DFT results

- gas-phase reaction TeH(OtBu) → TeH + OtBu: ωB97M-V//PBE0-D3(BJ) (remark: not checked against measurements; spin-orbit coupling is treated only roughly) bond dissociation enthalpy at 298 K 200.1 kJ mol⁻¹, Gibbs free energy of reaction at 298 K and 1 bar 155 kJ mol⁻¹, Gibbs free energy of reaction at 500 K and 1 bar 125 kJ mol⁻¹, Gibbs free energy of reaction at 700 K and 1 bar 94 kJ mol⁻¹
- gas-phase reaction Zr(SiMe3)(NMe2)3 → Zr(NMe2)3 + SiMe3: ωB97M-V//PBE0-D3(BJ) (remark: not checked against measurements) bond dissociation enthalpy at 298 K 270.6 kJ mol⁻¹, Gibbs free energy of reaction at 298 K and 1 bar 215 kJ mol⁻¹, Gibbs free energy of reaction at 500 K and 1 bar 175 kJ mol⁻¹, Gibbs free energy of reaction at 700 K and 1 bar 136 kJ mol⁻¹
- interstitial N at the (211) twin grain boundary in C11b MoSi2, solute coverage of one atom per 0.85 nm²: RPBE (remark: not checked against measurements) solute-induced change in the work of separation per solute atom in the Rice-Wang model, solute staying where cleavage leaves it (negative = embrittling) -1.37 eV
- gas-phase reaction AsMe2(OH) → AsMe2 + OH: CCSD(T)//PBE0-D3(BJ) (remark: not checked against measurements) bond dissociation enthalpy at 298 K 350.4 kJ mol⁻¹
- bond-breaking step MoO2Br2* → MoOBr2* + O* on oxygen-precovered molybdenum (110), 6.2 O nm⁻², cell cross-section 1.12 nm^2: rev-vdW-DF2 (remark: this method missed its lab check on clean surfaces' barriers; the layer rearranges into a higher form than its reference, and a lower one may exist; it may split as it lands) activation barrier relative to the adsorbed reactant 0.52 eV
- gas-phase reaction MoOF4 + Si(OH)2(OSiH3)2 → MoO(OSi(OH)(OSiH3)2)F3 + HF, second reactant: a molecular model of a geminal silanol; surface modeled: silica: ωB97X-D3(BJ) d(Mo-F) for the reacting bond of reactant 1 1.84 angstrom, Mayer bond order (MBO) of the reactive Mo–F bond in the first reactant 0.90, Hirshfeld partial charge on the Mo atom of the first reactant 1.13 e, d(H–O) of the reacting bond in the second reactant 0.96 angstrom, Mayer bond order of the reacting H-O bond in the second reactant 0.93
- anatase TiO2 with 1 Pb for Ti and 1 O vacancy in 8 formula units, lowest arrangement found, stress-free: r2SCAN+rVV10 (remark: this method missed its lab check; the rutile cell is partly reconstructed; the anatase cell is partly reconstructed; these methods wrongly put other TiO2 phases below rutile) E − E_rutile 14.7 meV per formula unit
- am-InGaZnO4, In atom (bonded to 5 O; 2.64 Å from the defect) at an O vacancy holding two H (charge +2; as one H on metal and a hydroxyl; the missing O was bonded to 2 Ga and 1 Zn; nearest metals Ga at 2.0 Å, Zn at 2.1 Å, Ga at 2.5 Å, Ga at 3.1 Å and In at 3.4 Å): HSE06 on r2SCAN geometries (remark: such values missed their lab check, which had only other elements; a learned potential made the glass) ¹¹⁵In C_Q 214 MHz
- gaseous CoF4, name: cobalt tetrafluoride: PBE0-D3(BJ)//ωB97X-D3(BJ) (remark: not checked against measurements; the double hybrid and the other functionals disagree; a ground state's spin is unsure) adiabatic IE 14.10 eV
- amorphous SiO2 with 4.1 OH per nm², reaction Mo(cht)(CO)3 → Mo(cht)(CO)2* + CO (Mo(cht)(CO)3 = tricarbonyl(cycloheptatriene)molybdenum) at a full inhibitor layer of butylphosphonic acid (bound by BuPO3H2 + OH* → PC4H10O3* + H2O; 3.4 per nm²), less one molecule per cell,, 1.45 nm² cell, gas at 10 Pa: transition-state theory on r2SCAN+rVV10 (remark: not checked against measurements; a spectator ligand has slipped on or left its metal; from a constrained structure, not a true saddle; one patch of a glass that a learned potential made; the slab has a lower form; with estimated vibrations) log10 of the net rate per site in s⁻¹ at 150 °C, ignoring competing reactions -20.1, log10 of the net rate per site in s⁻¹ at 250 °C, ignoring competing reactions -16.5, log10 of the net rate per site in s⁻¹ at 350 °C, ignoring competing reactions -14.0
- atomically adsorbed hydrogen on bare α-MoO3(010), surface coverage 0.77 /nm²: r2SCAN+rVV10 E_def(surface) 1.59 eV, interaction energy between the distorted adsorbate and distorted surface -4.59 eV, ΔEc,nl on adsorption (nonlocal dispersion term) -0.03 eV, ΔZPE of adsorption 0.31 eV, highest harmonic vibrational frequency of the adsorbate 3569 cm⁻¹
- Hf substituting for one Al atom in the outermost atomic layer of Al-terminated θ-CuAl2(001): rev-vdW-DF2 (remark: run without spin, though it may be magnetic) Hf height above the topmost atoms of the clean surface 0.02 angstrom, Hf displacement from the ideal lattice site 0.61 angstrom, nearest Hf–Cu separation 2.72 angstrom, nearest Hf–Al separation 2.81 angstrom, Bader charge of the hafnium atom 0.85 e, maximum host-atom displacement 0.92 angstrom
- hydrolytic cleavage of the silicon–oxygen bond of the SiO2 model compound Si(OSiH3)(OH)2-OSiH3 by H2O in an aqueous medium, associative route in pure H₂O, 3 explicit waters in addition to the reactants: ωB97M-V/SMD//B3LYP-D4 (remark: this method missed its lab check) largest free energy barrier at 25 °C measured from the reactants or any preceding minimum 90.3 kJ mol⁻¹, lg(k/s⁻¹) per bond from Eyring theory in pure H2O at 25 °C -3.0
- thermal ALD of ruthenium films on Ru(0001) from the trimethylenemethane complex Ru(tmm)(CO)3 with (CH3)3CNH2 as the second reactant, doses: 10 Pa for 2 s then 100 Pa for 10 s, with 5 s purges, tmm: trimethylenemethane: a mean-field microkinetic model on RPBE//rev-vdW-DF2 (worse than guessing on published processes) (remark: this model missed its lab check; the model has no sink for the precursor's carbon, so any that stays limits growth; no growth of Ru, with solid C favoured; that may be false, as this functional puts deposition too far uphill) net Ru loading per cycle at T = 100 °C 0.00 atoms/nm², net Ru loading per cycle at T = 200 °C 0.00 atoms/nm², net Ru loading per cycle at T = 300 °C 0.00 atoms/nm², net Ru loading per cycle at T = 400 °C 0.00 atoms/nm²
- reaction MoN* → Mo* + N* on Mo/N-terminated β-Mo2N(001): RPBE//rev-vdW-DF2 (remark: this method puts whole depositions too far uphill) energy change of the surface reaction, each species adsorbed on its own 0.34 eV
- gas-phase reaction Ti(CF3)(OMe)3 → Ti(OMe)3 + CF3: a collision-limit estimate on ωB97M(2)//PBE0-D3(BJ) (remark: not checked against measurements) log10 of an upper bound on the high-pressure rate constant in s⁻¹ at 200 °C -7.7, log10 of an upper bound on the high-pressure rate constant in s⁻¹ at 300 °C -2.7, log10 of an upper bound on the high-pressure rate constant in s⁻¹ at 400 °C 0.8
- oxygen vacancy in Ru(0001)/amorphous HfO2/Ru(0001) capacitor stack, within the amorphous HfO2 layer, d = 3.3 Å from the electrode's outermost plane, interface 1, 3 Hf neighbours, 10.5×10¹³ cm^-2: PBEsol (remark: one site in one model; only its sign was checked against measurements) ΔSBH for electrons (positive = increase in effective work function) -0.36 eV
- germanium (space group Fd-3m) substitutionally doped with boron to 3.4×10²⁰ atoms/cm³ (0.781 atomic percent), periodically doped with neutral impurities, r2SCAN cell parameters from before doping, excluding SOC, CB edge read at the L point: TASK on r2SCAN geometries (remark: the same calculation in HSE06 missed its lab check; the band edge that is followed isn't the host's outermost in this method) calculated band gap change of the undoped host at the same hole concentration in a jellium background 0.004 eV
- single substitutional S impurity in the surface plane of Ta(110), off-site relaxation of S: rev-vdW-DF2 S height above the topmost atoms of the clean surface 0.65 angstrom, S displacement from the ideal lattice site 1.33 angstrom, nearest S–Ta separation 2.48 angstrom, Bader charge of the sulfur atom -1.10 e, maximum host-atom displacement 0.28 angstrom
- gas-phase dissociative electron attachment e⁻ + BHEt2 → BEt2 + H⁻: CCSD(T)//ωB97X-D3(BJ) (remark: not checked against measurements) minimum energy thermochemically required for the reaction at 0 K 3.69 eV
- charge-compensated Y-doped tetragonal ZrO2 (P42/nmc) with Y on 12.5% of cation sites and vacancies on 3.12% of O sites, +2% biaxial strain relative to the polar phase's (001) plane, lowest-energy orientation for this phase, one Zr28Y4O62 SQS cell: r2SCAN (remark: not checked against measurements; the tetragonal cell is distorted, and is tetragonal only on average) pseudocubic short-axis length 5.098 angstrom, intermediate pseudocubic lattice constant 5.215 angstrom, longest pseudocubic lattice parameter 5.404 angstrom
- monoclinic ZrO2, Mg interstitial defect: r2SCAN (remark: this charge state isn't settled) dNN(Mg–O) at q = 0 1.89 angstrom
- β-Si3N4(0001) passivated by 6.0 NH2 and 6.0 NH per nm², etch step (*N)2SiF2 + HCl(g) → (*N)SiClF2 + *NH (HCl breaking the Si-N back bond; once the site has reacted with 1 HF; the site also has a dative bond to *NH2), 1.50 nm^2 surface supercell: r2SCAN+rVV10 r(Si-Cl) at the TS, bond formed 2.61 angstrom, r(N-H) at the TS, bond formed 1.72 angstrom, Cl-H separation at the saddle point (bond broken in the reaction) 1.40 angstrom, Si-N separation at the saddle point (bond broken in the reaction) 1.97 angstrom, lower bound on ν‡, the imaginary frequency at the saddle point 282 cm⁻¹
- amorphous phase of In-Ga-Zn-O with 1:2:1 cation stoichiometry, Ga atom (bonded to 4 O; 2.69 Å from the defect) at an O vacancy (charge +2; the missing O was bonded to 2 Ga and 1 Zn; nearest metals Zn at 2.1 Å, Ga at 2.7 Å, Ga at 2.9 Å, Ga at 3.3 Å and Ga at 3.3 Å): r2SCAN (remark: such values missed their lab check; a learned potential made the glass; includes a lasting rearrangement of the glass) ⁷¹Ga quadrupole coupling C_Q (eQV_zz/h) -23.5 MHz, EFG tensor asymmetry 0.54
- zinc-blende GaAs [F-43m], interstitial H next to interstitial H, charge 0, Cs but nearly D2d symmetry, local vibrational mode: the highest of 4, mainly a stretch of H-H: r2SCAN KE(H)/KE(mode) for one of the defect's two H atoms 0.50, fractional contribution to the mode's kinetic energy from the defect's other hydrogen atom 0.50, tilt of the oscillation direction away from ⟨100⟩ for the other H atom of the defect complex 7 degrees
- amorphous In-Zn oxide (In:Zn = 1:2), O atom (bonded to 2 In and 2 Zn; 3.23 Å from the defect) at an O vacancy holding one H (charge +1; as H on metal; the missing O was bonded to 4 In; nearest metals In at 1.9 Å, In at 2.2 Å, In at 2.5 Å, Zn at 2.9 Å and In at 2.9 Å): r2SCAN (remark: such values missed their lab check; a learned potential made the glass) NQCC C_Q for ¹⁷O 2.32 MHz, EFG tensor asymmetry 0.40
- 180-degree domain wall lying in the (100) plane of tetragonal BaTiO3, with a and b clamped to SrTiO3: r2SCAN+rVV10 (remark: not checked against measurements) domain wall formation energy per unit area 17.7 mJ/m², domain-wall migration barrier per unit area 80.0 mJ/m², ΔP between the adjacent domains 86.8 μC/cm², interfacial expansion normal to the DW 1 pm, largest Bloch-like polar displacement in the wall 0.000 Å
- polar orthorhombic Hf0.5Zr0.5O2 whose cation sites are 6.25% Al and 3.12% Ge, with 1.56% of the O sites vacant to compensate, no applied stress, one SQS realization with cell contents Zr15Hf14Al2GeO63: r2SCAN+rVV10 (remark: not checked against measurements) cell parameter a 5.249 angstrom, unit-cell dimension along the b axis 5.000 angstrom, unit-cell dimension along the c axis 5.049 angstrom
- amorphous phase of In-Ga-Zn-O with 5:1:3 cation stoichiometry, In atom (bonded to 5 O; to 6 O without the defect; 2.47 Å from the defect) at an O vacancy (charge +2; the missing O was bonded to 3 In and 1 Zn; nearest metals Zn at 2.1 Å, In at 2.5 Å, In at 2.8 Å, In at 2.9 Å and Zn at 3.2 Å): r2SCAN (remark: such values missed their lab check, which had only other elements; a learned potential made the glass; includes a lasting rearrangement of the glass) ¹¹⁵In C_Q 215 MHz, EFG tensor asymmetry 0.57
- amorphous In-Ga oxide (In:Ga = 1:5), O atom (bonded to 2 In and 2 Ga; 3.94 Å from the defect) at interstitial H (charge +1; as a hydroxyl; nearest metals In at 2.4 Å, Ga at 2.5 Å, In at 2.6 Å, Ga at 3.0 Å and Ga at 3.4 Å): LAK on r2SCAN geometries (remark: such values missed their lab check; a learned potential made the glass) NQCC C_Q for ¹⁷O -1.52 MHz
- the reaction SiFN(CH3)2* → SiN(CH3)2* + F* on Si-terminated C54-TiSi2(111): optB88-vdW//rev-vdW-DF2 (remark: not checked against measurements) energy change of the surface reaction, each species adsorbed on its own 0.46 eV
- clean Al(110) surface after uptake of 26.7 O atoms/nm², 0.90 nm^2 surface supercell: r2SCAN+rVV10 (remark: a rebuilt layer, which a real surface needn't reach; from a provisional projection) baseline mean ICOHP per surviving Al–Al back bond, prior to modification, surface Al that goes on to bond 3 added O -1.75 eV, mean ICOHP per intact Al–Al back bond in the modified surface, surface Al carrying 3 added O -1.47 eV